Calculated properties

With PBEsol ΔSCF on r2SCAN geometries, we obtain for an aluminum dopant on a titanium site adjacent to a magnesium dopant on a titanium site in rutile titanium dioxide (P42/mnm) (charge -3, atom: Mg with 6 O at 2.03 to 2.07 Å, part of the defect) (remark: such values missed their lab check, which had only other elements; the frozen core may make Mg's shifts 10 to 20% too large) a core-level Mg 2p binding-energy shift (relative to Mg on Ti's site at charge -2) of -0.01 eV. With r2SCAN ΔSCF, we obtain for Mg on Si's site next to Ti on Si's site in 4H-SiC (P63mc) (4H polytype, charge -2, on the Si site with 4 C at 1.88 to 1.89 Å, atom: Mg with 4 C at 2.08 to 2.09 Å, part of the defect) (remark: such values missed their lab check, which had only other elements; the frozen core may make Mg's shifts 10 to 20% too large) a core-level Mg 2p binding-energy shift (relative to Mg on Si's site at charge -2) of 0.14 eV, an initial-state part of the Mg 2p shift (relative to Mg on Si's site at charge -2) of 0.17 eV and a final-state (screening) part of the Mg 2p shift (relative to Mg on Si's site at charge -2) of -0.03 eV. Calculations on a gallium dopant on a magnesium site adjacent to a hydrogen interstitial defect in magnesium oxide (charge -2, atom: Mg with 1 H at 1.78 Å and 6 O at 2.13 to 2.24 Å, 1.8 Å from the defect) with PBEsol ΔSCF on r2SCAN geometries (remark: such values missed their lab check, which had only other elements; the frozen core may make Mg's shifts 10 to 20% too large) yield a core-level Mg 2p binding-energy shift (relative to the perfect crystal) of -0.69 eV. Calculations on a magnesium dopant on a gallium site adjacent to an oxygen dopant on a phosphorus site in gallium phosphide (charge -2, atom: Mg with 1 O at 1.98 Å, 3 P at 2.58 to 2.63 Å and 1 Ga at 2.88 Å, part of the defect) with r2SCAN ΔSCF (remark: such values missed their lab check, which had only other elements; one k-point can split like atoms by about 0.3 eV; the frozen core may make Mg's shifts 10 to 20% too large) yield a core-level Mg 2p binding-energy shift (relative to Mg on Ga's site at charge -1) of 0.24 eV, an initial-state part of the Mg 2p shift (relative to Mg on Ga's site at charge -1) of 0.14 eV and a final-state (screening) part of the Mg 2p shift (relative to Mg on Ga's site at charge -1) of 0.10 eV.